Compound & Space group & System & Functional & Remark & Result \\
\hline
amorphous In-Ga-Zn oxide (In:Ga:Zn = 4:2:3) & - & O atom (bonded to 2 In and 1 Ga; 3.39 Å from the defect) at interstitial H (charge -1; as H on metal; nearest metals In at 1.8 Å, In at 2.2 Å, Zn at 2.4 Å, In at 2.5 Å and In at 3.1 Å) & r²SCAN & not checked against measurements; a learned potential made the glass; usually not the lowest form at this charge; without the cell's charged background, about 0.2 eV higher per unit of positive charge; with the core hole its sign may differ & initial-state O 1s core-level binding energy shift relative to the O average in the defect-free film -0.12 eV; O 1s binding energy shift without final-state effects, relative to the same atom in the absence of the defect -0.11 eV \\
reaction HF + SiH2(OH)(PH2) → SiH2F(OH) + PH3 in aqueous solution & - & undissociated molecules at 1 mol/L in pure water, no explicit solvent & LC-ωPBE-D3(BJ)/SMD//B3LYP-D4 & checked against only a few measurements; the continuum hydrates HF too weakly & ΔG_rxn at 25 °C -111.8 kJ/mol \\
germanium & - & substitutional C complexed with substitutional Sb, at the measured lattice, charge +1, atom: Sb with 1 C at 2.27 Å and 3 Ge at 2.67 Å, part of the defect & r²SCAN & - & ground-state q_Bader(Sb) 0.33 e \\
single layer of WS2 & - & recoil ejection of S from the surface, kick 25° from the outward normal at a random open azimuth to the S atom, which has 3 S-W bonds to the surface and is outermost, 1.39 nm² cell at 0 K, one trajectory after a recoil of 6.614 eV & r2SCAN molecular dynamics & - & peak retarding force on the recoiling sulfur atom 4.34 eV/Å; displacement of S along the outward surface normal at the maximum restoring force 0.63 Å; zenith angle of the direction of travel as the ejected S clears the surface 46 °; E_kin,∥(S) on clearing the surface 0.06 eV; Ek(slab) when the S gets clear of the surface 0.29 eV; max atomic displacement (slab atoms, at the time of S escape) 0.23 Å \\
BiO6Re2 & C2/c & r2SCAN structure, axes b < c < a & r2SCAN + Boltzmann transport with a constant mean free path & this method missed its lab check; so anisotropic that a polycrystal's value can lie far from the mean & apparent charge-carrier density from the modulus of the mean Hall constant at 295 K 0.830 ×10²² cm⁻³; μH/λ at 295 K (mean free path λ in nm) 2.51 cm2/V·s \\
the reaction CH3NHCH* → CH3NHC* + H* on Mo(110) & - & - & optB88-vdW//rev-vdW-DF2 & the same calculation in rev-vdW-DF2 missed its lab check & reaction barrier measured from the adsorbed reactant 0.37 eV \\
free-standing rs-AlN(110) (bulk space group Fm-3m, thickness of 3 cation layers) & - & bare & one-shot HSE06 on r2SCAN+rVV10 orbitals and geometries & not checked against measurements & energy of the crystal that it was cut from relative to the bulk wurtzite (P63mc) phase 314.4 meV per cation \\
gallium nitride & - & substitutional B on the Ga site complexed with a vacant Ga site, charge -1, spin 1, about C1 symmetry, nucleus: Ga with 4 N at 1.93 to 1.99 Å, 1.99 Å from the atom with the most spin & DD-PBE0 on HSE06 geometries & the isotropic part lacks core polarization & isotropic hyperfine parameter a(⁶⁹Ga) -46.7 MHz; axial hyperfine coupling constant b of ⁶⁹Ga (with A∥ = a + 2b) -0.74 MHz \\